When MnSnS4 (P2/m) is calculated with rVV10, the density of states within about 0.2 eV of the Fermi level is 0.174 states/eV per atom, the spin polarisation near the Fermi level is -17.52 %, the shear modulus (Hill average) is 22.30 GPa, the Young's modulus (Hill average) is 56.88 GPa, the largest spin moment on one atom is 2.837 μB and the Poisson's ratio (Hill average) is 0.275.
We ran r2SCAN+SOC on Ti_W^{0} in TiWB2 (Pmc2_1) (32-atom cell, chemical potentials of the pure elements) and found that its formation energy is -0.75 eV.
We ran HSE06 hybrid DFT on the (11-20) facet of KIrS2 (R3m) (12.9 Å slab) and found that its ionization potential is 3.88 eV.
When Pt substituting for Ir (site 1 of 2) in W2Ir3Co3 (Amm2) (1 in 12) is calculated with DFT-LDA, the density of states within about 0.4 eV of the Fermi level is 0.821 states/eV per atom, the spin polarisation near the Fermi level is -0.27 %, the net spin moment of the cell is 3.972 μB and the largest spin moment on one atom is 0.559 μB.
When the (010) facet of Ca2AuGe2 (C2/m) (4.4 Å slab) is calculated with r2SCAN meta-GGA, the density of states within about 0.2 eV of the Fermi level is 0.581 states/eV per atom.
When V_Hf^{0} (16-fold site) in Hf2RuSi2 (C2/m) (30-atom cell, chemical potentials of the pure elements) is calculated with SevenNet-0 (machine-learned potential), the formation energy is 3.03 eV.
When Si substituting for B (next to 2 N) in B5N2P2As (I-4m2) (1 in 25) is calculated with rev-vdW-DF2 (remark: doubtful: it includes the strain energy of another functional's geometry), the substitution energy is 1.52 eV.
We ran HSE06 hybrid DFT on the (11-20) facet of La2FeSnO6 (R-3) (8.7 Å slab) (remark: not the ground state) and found that its net magnetic moment is 0.47 μB per atom.
We ran r2SCAN meta-GGA on a (0001) film of Pt2Au (about 14 Å thick ({111} on the underlying cubic axes), with Ir for the outermost Pt) and found that its work function is 5.98 eV.
When the (110) surface of BeCd2O3 (Cmc21) (10.0 Å film) is calculated with r2SCAN meta-GGA, the ionization potential is 5.50 eV.
We ran vdW-DF-cx on the (100) surface of Cu2InAlSe4 (I-42m) (14.2 Å film) (remark: doubtful: it includes the strain energy of another functional's geometry) and found that its surface energy is 0.77 J/m².
When Ge_Ga (next to 2 Ga, 6 Zn and 4 Zr) in Zr2Zn3Ga3 (Pmmm) (1-in-12 replacement) is calculated with DFT (PBEsol), the density of states within about 0.4 eV of the Fermi level is 0.262 states/eV per atom.
When Ir_Mg in wurtzite magnesium telluride (6.25% Ir doping) is calculated with MN15-L, the net spin moment of the cell is 3 μB and the largest spin moment on one atom is 1.670 μB.
When D019 Co3Pt is calculated with r2SCAN+rVV10, the volume is 11.9 Å³ per atom.
We ran DFT (PBEsol) on V_C^{0} (site 2 of 4) in ordered Si3.5Ge1.5C2 (P1) (supercell size: 28 atoms) and found that its density of states within about 0.4 eV of the Fermi level is 0.174 states/eV per atom.
We ran r2SCAN+SOC on a neutral Cu vacancy (site 1 of 4) in Au2Cu4Sn3Bi3 (P3m1) (36-atom cell, from the pure elements) and found that its formation energy is 0.08 eV.